{"compound": "(101) face of alpha-cristobalite SiO₂ carrying 4.9 hydroxyls per square nanometre as single silanols", "system": "surface O atom (bonded to Si, and to W of the adsorbate; 0.4 Å below the adsorbate-free surface's top heavy atom) beside the adsorbed product of the step O-H* + WCl5 → O-WCl4* + HCl, θ = 0.61 nm⁻²", "method": "r²SCAN on r²SCAN+rVV10 geometries", "remark": "the product may have lower forms", "Bader charge of O (ground state) [e]": -1.25, "Bader charge of O (with the core hole, counting its charge) [e]": -0.78}